Calculated properties

LDA run on CdZn2SSe2 (Cm), (010) surface, 4.1 Å film finished: calculated band gap = 2.36 eV
PBEsol run on rhombohedral InCo3BiS2 (No. 166), Sn on the Bi site, 1 of 4 replaced finished: density of states within about 0.4 eV of the Fermi energy = 0.556 states/eV per atom, degree of spin polarisation around EF = 4.50 %, cell spin magnetic moment = 2.374 μ_B, largest local spin magnetic moment μ_spin = 0.229 μ_B
EAM (force field) run on tetrataenite (NiFe), (1 0 1) slab, film 12.4 angstroms in thickness finished: γ_surf = 1.76 J/m^2
PBE run on tetragonal B2Te5 (No. 87), Si on the B site, 1 of 8 replaced finished: unit-cell edge length a = 7.999 angstrom, c = 6.231 angstrom, ⟨dNN⟩ (dopant site, 4-fold coordination) = 2.562 angstrom, ΔV/V (per-atom volumes) = 1.375 %
PBEsol run on cubic In (No. 229), (1 1 1) slab, film 5.5 angstroms in thickness (remark: doubtful: it includes the strain energy of another functional's geometry) finished: γ_surf = 0.45 J/m^2; vs experimental value: In (I4/mmm): mean surface energy 0.674 J/m² (high temperature, near melting point)
PBEsol run on tetragonal Cr4FeRu3N2 (No. 139) finished: density of states within about 0.4 eV of the Fermi energy = 1.139 states/eV per atom
PBE run on monoclinic Y2ScInN4 (No. 12), (0 1 0) slab, film 5.0 angstroms in thickness finished: calculated band gap = 0.15 eV
PBEsol run on orthorhombic PtPdSi2 (No. 31), (1 0 0) slab, film 3.5 angstroms in thickness finished: work function Φ = 4.91 eV
PBE run on orthorhombic AgTlTe (No. 62), (0 1 0) slab, film 9.9 angstroms in thickness finished: average nearest-neighbor distance = 2.908 angstrom, vertical distance between the film's topmost and bottommost nuclei = 7.904 angstrom, minimum nearest-neighbour distance = 2.660 angstrom
MACE-MPA-0 (machine-learned potential) run on monoclinic Ga2Al2SnO8 (No. 12) finished: formation energy from the elements = -2.41 eV per atom
PBEsol run on monoclinic ZnSnO3 (No. 12), (0 0 1) slab, film 5.9 angstroms in thickness finished: average nearest-neighbor distance = 1.935 angstrom, vertical distance between the film's topmost and bottommost nuclei = 4.719 angstrom, minimum nearest-neighbour distance = 1.880 angstrom
PET-MAD-S 1.6 (machine-learned potential) run on Cu3Al4 (C2/m) finished: bulk modulus B = 106 GPa